- aqueous reaction of [BF₃-F]⁻ with H₃O⁺ that splits the B-F bond by acid hydrolysis, 3 further explicit waters, etchant at 1 mol/L, direct path with no adduct: PBE0-D3(BJ)/SMD//B3LYP-D4 (remark: this method missed its lab check) relative Gibbs energy of the pre-reactive complex (25 °C, separated reactants as zero) 22.3 kJ mol⁻¹, ΔG(25 °C) for separated reactants → TS (B–F cleavage with B–O formation and 2 H transfers) 126.3 kJ mol⁻¹, Gibbs free energy change from the separated reactants to the product complex at 25 °C 46.3 kJ mol⁻¹
- aqueous Si–N bond cleavage in SiF₃-N(SiH₃)₂ (Si3N4 cluster model) by H2O with the assistance of NH₃, 3 further explicit waters, etchant at 1 mol/L, associative path: PBE0-D3(BJ)/SMD//B3LYP-D4 (remark: this method missed its lab check) relative Gibbs energy of the pre-reactive complex (25 °C, separated reactants as zero) 35.5 kJ mol⁻¹, ΔG of the first intermediate (adduct) vs. separated reactants at 25 °C 3.4 kJ mol⁻¹, Gibbs free energy of the second intermediate (adduct) relative to the separated reactants at 25 °C -38.6 kJ mol⁻¹, Gibbs free energy of TS3 (H transfer) relative to the separated reactants at 25 °C 11.6 kJ mol⁻¹, Gibbs energy of the third reaction intermediate (adduct) minus the summed Gibbs energies of the individual reactants at 25 °C 8.3 kJ mol⁻¹, relative Gibbs free energy of transition state 4 at 25 °C (Si–N bond cleavage and H transfer, separated reactants = 0) 6.3 kJ mol⁻¹